{"compound": "PbI2Cl2", "space_group": "C2/c, No. 15", "method": "r2SCAN+rVV10", "remark": "the crystal is unstable", "energy to give off solid I [eV per I atom]": -0.81}
{"compound": "AuInI4", "space_group": "P21/m, No. 11", "method": "r2SCAN+rVV10", "remark": "the crystal is unstable", "energy to give off solid I [eV per I atom]": -0.29}
{"compound": "PdSe6I2", "space_group": "P-1, No. 2", "method": "optB86b-vdW", "remark": "the crystal is unstable", "energy to give off solid I [eV per I atom]": -0.14}